At the optB86b-vdW on r²SCAN geometries level, migration of the Ru interstitial in tantalum [P42/mnm] (remark: not checked against measurements) shows a transition-state solution energy of Ru, highest saddle, vs. elemental bulk Ru of 3.26 eV.